{"formula": "AgAl15Co3Ni2", "sg": "Cm, no. 8", "xc": "optB88-vdW", "net moment [μB per atom]": 0.06}
{"formula": "PtCu5Zn6", "sg": "Immm", "xc": "HSE06", "density of states within about 0.4 eV of the Fermi level [states/eV per atom]": 0.216}
{"formula": "CoHf6Pd2 (010)", "sg": "Amm2, no. 38", "case": "6.9 Å film", "xc": "r²SCAN", "density of states within about 0.2 eV of the Fermi level [states/eV per atom]": 1.045}
{"formula": "Al3Ca3Sn2Zn", "sg": "P-62m, no. 189", "xc": "PBEsol", "remark": "without LO-TO splitting", "top optical phonon [cm⁻¹]": 271}
{"formula": "chalcopyrite As2CdSi", "sg": "I-42d, no. 122", "case": "N(As) defect, 1 in 16", "xc": "PBEsol", "substitution energy [eV]": 0.01}
{"formula": "CdNaO2Rb (001)", "sg": "C2/c, no. 15", "case": "4.8 Å film", "xc": "BEEF-vdW", "ionization potential [eV]": 3.07}
{"formula": "ordered GeS0.5Te0.5 (010)", "sg": "P21/m, no. 11", "case": "6.0 Å film", "xc": "HSE06", "calculated smallest direct gap [eV]": 1.307}
{"formula": "CoFe2Ni3 (11-20)", "sg": "P-3m1, no. 164", "case": "7.4 Å film", "xc": "r²SCAN", "surface energy [J/m²]": 2.36}